With RPBE, we obtain for potassium trihydrogen selenite (space group Pbcn) a volume of 17.5 Å³/atom.